{"formula": "RbAgZrTe3", "sg": "P21/m", "xc": "r²SCAN+rVV10", "n(Te 5s) per atom summed over filled states": 1.8, "normalized first moment of the occupied Te 5s projected density of states about the VBM [eV]": -11.09, "n(Te 5p) per atom summed over filled states": 4.7, "normalized first moment of the occupied Te 5p projected density of states about the VBM [eV]": -2.54}
{"formula": "monoclinic RbSbCl₄", "sg": "#14", "xc": "r²SCAN+rVV10", "shortest Sb–Cl bond length [angstrom]": 2.40, "shortest Rb–Cl bond length [angstrom]": 3.25}
{"formula": "orthorhombic Ni₅Si₂P₃", "sg": "#61", "xc": "r2SCAN", "n(Ni 3d) per atom summed over filled states": 8.8, "Ni 3d-band center vs. E_F (occupied states) [eV]": -2.85, "n(Si 3p) per atom summed over filled states": 2.9, "Si 3p-band center vs. E_F (occupied states) [eV]": -4.51, "n(P 3p) per atom summed over filled states": 3.6, "P 3p-band center vs. E_F (occupied states) [eV]": -4.88}
{"formula": "tetragonal ordered Zr₂.₅Ti₀.₅Au", "sg": "#115", "xc": "r2SCAN", "average Zr Bader charge [e]": 0.80, "average Ti Bader charge [e]": 0.78, "average Au Bader charge [e]": -2.39}